Crystal  Space group  Method  ΔEf [eV atom⁻¹]
HfPdP  P-62m  r2SCAN  -1.02
Cs2RbCoF6  Immm  r2SCAN+U  -2.75
LiSr2Ge3  Pnnm  r2SCAN  -0.65
Zr5Rh2Al4  Pbam  r2SCAN  -0.68
RbLiHfSe3  Cmcm  r2SCAN+rVV10  -1.56
KOs2O6  Fd-3m  r2SCAN  -1.31
RbNiUS4  P21/m  r2SCAN  -1.24
Ti6In2N  P4/mmm  r2SCAN  -0.63
Li3CeAs2  P-3m1  r2SCAN  -1.15
Rb2ZrSi2O7  P2_1/m  r2SCAN  -3.04
Ta14WFe  Cmmm  r2SCAN  0.01
La4Bi2Sb  I-42d  r2SCAN+rVV10  -1.20
MnFe2CoP2  Pmc2_1  r2SCAN  -0.49
CsAuBr2F  I4/mmm  r2SCAN+rVV10  -1.28
beta-Tl2UO2(TeO3)2  -  r2SCAN+rVV10  -1.77
Ba2CdS2I2  I4/mmm  r2SCAN+rVV10  -1.82
K2Cr2SiSe6  C2/m  r2SCAN+rVV10  -0.96
BaGdB12  P4/mmm  r2SCAN  -0.50
Ti3VAl2C2  P3m1  r2SCAN  -0.73
Li5CrF8  Cmmm  r2SCAN+U  -3.12
Sr2MgZn4Si3  P-4m2  r2SCAN  -0.33
YGa3  R-3m  r2SCAN  -0.57
HfPdCu4  F-43m  r2SCAN  -0.33
Zn3Ga4Al2  P3m1  r2SCAN  0.13